At the MACE-MPA-0 (machine-learned potential) level, Se_Zn in chalcopyrite zinc silicon arsenide (1 out of 10) shows a substitution energy of 1.9 eV.
According to GGA-PBEsol, Sc_In in Mg₂AgInTe₄ [I4̄2m] (1 out of 5) has a substitution energy of -1.5 eV.
According to r²SCAN, Ni substituting for Pd in Y3PdAg2 [P4/mmm] (1 in 4) has a substitution energy of 1.2 eV.
According to GGA-PBEsol, Ni_Au in AuTlS₂ [P4/mbm] (1 out of 8) has a substitution energy of -0.4 eV.
At the r²SCAN level, W substituting for Cr in Mo7Cr [R-3m] (1 in 4) shows a substitution energy of -0.6 eV.
At the r²SCAN level, Zn_Al in ScRhGaAl₄ [P4/mmm] (1 out of 16) shows a substitution energy of 0.3 eV.
At the HSE level, Ga_In in Zr₂AgIn [I4/mmm] (1 out of 8) shows a substitution energy of -0.3 eV.
At the r²SCAN level, Al_In in Ca₂Au₃InGa₄ [P4̄m2] (1 out of 4) shows a substitution energy of -0.2 eV.
According to SevenNet-l3i5 (machine-learned potential), Br_O (next to 4 Ta) in Mg₃Ta₆O₁₁ [P3̄m1] (1 out of 22) has a substitution energy of 5.9 eV.
At the r²SCAN+SOC level, Ga_Sn (site 1 of 2) in Ni₆AuIn₃Sn₂ [Pmm2] (1 out of 4) (remark: doubtful: it includes the strain energy of another functional's geometry) shows a substitution energy of -0.1 eV.
At the GGA-PBEsol level, La_Nb in D022 niobium trialuminide (1 out of 9) shows a substitution energy of 2.5 eV.
According to PET-OMat-S (machine-learned potential), Pb_Ge in Mg₃PtAl₃Ge₂ [P6̄2m] (1 out of 6) has a substitution energy of 1.1 eV.